Calculated properties

crystal; case; theory; remark; standard-state Gibbs free energy change (25 °C) [kJ/mol]
aqueous conversion of [WF2(OH)3(H2O)]⁻ (octahedral, triplet) to [WF2(OH)3]⁻ (trigonal bipyramidal, triplet); balanced by liquid water; r2SCAN-D4/SMD//B3LYP-D4 with no outer waters; not checked against measurements; -1.0
aqueous conversion of [Hg(C2H3N3)2(H2O)3]²⁺ (square pyramidal, singlet, ligand bound by 2 ring N, protonated at ring N ×2) to [Hg(C2H3N3)2(H2O)2]²⁺ (seesaw, singlet, ligand bound by 2 ring N, protonated at ring N ×2); "balanced by liquid water; ligand, in any protonation state: 1,2,4-triazole"; ωB97M-V/SMD//B3LYP-D4 with 12 explicit outer waters and a learned potential's vibrations; "not checked against measurements; unsure by about 10 kJ/mol"; 6.0
aqueous conversion of [Zn(C6H5N3)2(H2O)4]²⁺ (octahedral, singlet, ligand bound by 2 ring N, protonated at ring N ×2) to [Zn(C6H5N3)2(H2O)2]²⁺ (tetrahedral, singlet, ligand bound by 2 ring N, protonated at ring N ×2); "balanced by liquid water; ligand, in any protonation state: benzotriazole"; ωB97M-V/SMD//B3LYP-D4 with no outer waters; not checked against measurements; 17.5
aqueous conversion of [Ta(C4H3O6)(OH)4]²⁻ (distorted octahedral, singlet, ligand bound by 1 alcohol O and 1 carboxyl O, protonated at alcohol O) to [TaO(C4H3O6)(OH)2]²⁻ (octahedral, singlet, ligand bound by 1 alcohol O and 2 carboxyl O, protonated at alcohol O); "balanced by liquid water; ligand, in any protonation state: L-tartrate"; LC-ωPBE-D3(BJ)/SMD//B3LYP-D4 with no outer waters; not checked against measurements; -9.2
aqueous conversion of [Ti(SO4)2(H2O)4] (pentagonal bipyramidal, singlet, ligand bound by 3 sulfuryl O) to [Ti(HSO4)(SO4)(OH)(H2O)3] (octahedral, singlet, ligand bound by 2 sulfuryl O, protonated at sulfuryl O); "balanced by liquid water; ligand, in any protonation state: sulfate"; r2SCAN-D4/SMD//B3LYP-D4 with no outer waters; not checked against measurements; -10.6
the aqueous conversion of [CrO2(C2O4)(H2O)] (distorted trigonal bipyramidal, singlet, ligand bound by 2 carboxyl O) to [CrO2(C2HO4)(OH)] (tetrahedral, singlet, ligand bound by 1 carboxyl O, protonated at carboxyl O); "balanced by liquid water; ligand, in any protonation state: oxalate"; PBE0-D3(BJ)/SMD//B3LYP-D4 with no outer waters; not checked against measurements; -0.6
aqueous conversion of [Sc(HSO4)(H2O)6]²⁺ (capped octahedral, singlet, ligand bound by 1 sulfuryl O, protonated at sulfuryl O) to [Sc(HSO4)(H2O)5]²⁺ (pentagonal bipyramidal, singlet, ligand bound by 2 sulfuryl O, protonated at sulfuryl O); "balanced by liquid water; ligand, in any protonation state: sulfate"; ωB97M-V/SMD//B3LYP-D4 with no outer waters; not checked against measurements; 4.1
aqueous conversion of [MoO3(C6H5O3)(H2O)]⁻ (distorted octahedral, singlet, ligand bound by 1 carbonyl O and 1 phenolic O) to [MoO3(C6H5O3)]⁻ (trigonal bipyramidal, singlet, ligand bound by 1 carbonyl O and 1 phenolic O); "balanced by liquid water; ligand, in any protonation state: maltolate"; r2SCAN-D4/SMD//B3LYP-D4 with no outer waters; not checked against measurements; -4.5
aqueous conversion of [MoO(C6H4O2)(OH)(H2O)] (distorted trigonal bipyramidal, doublet, ligand bound by 2 phenolic O) to [MoO(C6H4O2)(OH)(H2O)2] (octahedral, doublet, ligand bound by 2 phenolic O); "balanced by liquid water; ligand, in any protonation state: catecholate"; LC-ωPBE-D3(BJ)/SMD//B3LYP-D4 with no outer waters; not checked against measurements; 9.4
aqueous conversion of [Mg(C2H5O7P2)(H2O)4]⁻ (octahedral, singlet, ligand bound by 2 phosphoryl O, protonated at alcohol O and phosphoryl O) to [Mg(C2H5O7P2)(H2O)4]⁻ (octahedral, singlet, ligand bound by 1 alcohol OH and 1 phosphoryl O, protonated at coordinated alcohol O and phosphoryl O); ligand, in any protonation state: 1-hydroxyethane-1,1-diphosphonate; LC-ωPBE-D3(BJ)/SMD//B3LYP-D4 with no outer waters; not checked against measurements; 7.7
aqueous conversion of [VF3(OH)(H2O)2]⁻ (distorted octahedral, triplet) to [VF3(OH)(H2O)]⁻ (trigonal bipyramidal, triplet); balanced by liquid water; PBE0-D3(BJ)/SMD//B3LYP-D4 with no outer waters; not checked against measurements; -11.4
aqueous conversion of [Bi(H2PO4)2(H2O)4]⁺ (pentagonal pyramidal, singlet, ligand bound by 2 phosphoryl O, protonated at phosphoryl O ×4) to [Bi(H2PO4)2(H2O)6]⁺ (dodecahedral, singlet, ligand bound by 2 phosphoryl O, protonated at phosphoryl O ×4); "balanced by liquid water; ligand, in any protonation state: phosphate"; ωB97M-V/SMD//B3LYP-D4 with 12 explicit outer waters and a learned potential's vibrations; "not checked against measurements; unsure by about 10 kJ/mol"; 3.0